First-principles data

optB86b-vdW gives CuPt-ordered In₀.₅Ga₀.₅Sb a density of states within about 0.2 eV of the Fermi level of 0.019 states/eV per atom.